Q: What does r²SCAN give for RbBi(SeO4)2 (space group R-3, rhombohedral)?
A: The mean electron effective mass is 0.67 electron masses.

Task: estimate the r2SCAN+rVV10 result for CsLiLa2Se4 (space group Cmcm, orthorhombic).
Answer: mean electron effective mass 0.71 electron masses

Q: What does r²SCAN give for SrCa2F6 (space group I4/mmm, tetragonal)?
A: The mean electron effective mass is 0.61 electron masses.

Task: estimate the r²SCAN result for Cs2Cu3ZrF12 (space group R-3m, rhombohedral).
Answer: mean electron effective mass 3.70 electron masses

Task: estimate the r2SCAN+rVV10 result for Ga2PoSe4 (space group I4/m, tetragonal).
Answer: mean electron effective mass 0.28 electron masses

Task: estimate the r2SCAN+rVV10 result for Sr2HfTe4 (space group Pbam).
Answer: mean electron effective mass 0.50 electron masses

Q: What does r2SCAN+rVV10 give for HfS2Br2 (space group P-1, triclinic)?
A: The mean electron effective mass is 3.60 electron masses.

Task: estimate the r2SCAN+U result for KPbNiF6 (space group P312).
Answer: mean electron effective mass 3.10 electron masses

Q: What does r2SCAN+rVV10 give for Cs2BeSe2 (space group Cmmm, orthorhombic)?
A: The mean electron effective mass is 0.57 electron masses.

Q: What does r2SCAN+rVV10 give for PuO2(IO3)2 (space group P2_1/c, monoclinic)?
A: The mean electron effective mass is 25.00 electron masses.

Q: What does r2SCAN+U give for CrTa2O5N (space group Pc, monoclinic)?
A: The mean electron effective mass is 1.40 electron masses.

Q: What does r2SCAN+U give for BaMn(SO4)2 (space group P321, trigonal)?
A: The mean electron effective mass is 2.00 electron masses.

Task: estimate the r²SCAN result for Ba3MgPa2O9 (space group P-3m1, trigonal).
Answer: mean electron effective mass 13.00 electron masses

Task: estimate the r2SCAN+U result for Ca2MoF8 (space group C2/m, monoclinic).
Answer: mean electron effective mass 2.00 electron masses

Task: estimate the r2SCAN+rVV10 result for ZrSnSe2S2 (space group Pmn2_1, orthorhombic).
Answer: mean electron effective mass 0.55 electron masses

Q: What does r²SCAN give for Ba2BiAmO6 (space group C2/m, monoclinic)?
A: The mean electron effective mass is 3.10 electron masses.

Q: What does r2SCAN+U give for AcCoNbO6 (space group C2, monoclinic)?
A: The mean electron effective mass is 24.00 electron masses.

Q: What does r²SCAN give for rubidium niobate (space group P4mm, tetragonal)?
A: The mean electron effective mass is 0.54 electron masses.

Q: What does r²SCAN give for Rb2CuAuH6 (space group I4/mmm, tetragonal)?
A: The mean electron effective mass is 0.63 electron masses.

Measurements on InS (orthorhombic, Pnnm) find an electron mass of 0.4 m_e.
Task: estimate the r2SCAN+rVV10 result for indium monosulfide (space group P6_3/mmc, hexagonal).
Answer: mean electron effective mass 0.19 electron masses

Task: estimate the r2SCAN+rVV10 result for CuMg2InSe4 (space group Cm, monoclinic).
Answer: mean electron effective mass 0.12 electron masses

Task: estimate the r2SCAN+U result for Ag2Ni3Cl8 (space group C2/m, monoclinic).
Answer: mean electron effective mass 4.40 electron masses

Q: What does r²SCAN give for SrCaGe2O6 (space group C2/c, monoclinic)?
A: The mean electron effective mass is 0.45 electron masses.

Q: What does r2SCAN+U+rVV10 give for MoSe6ICl6 (space group P-1)?
A: The mean electron effective mass is 4.60 electron masses.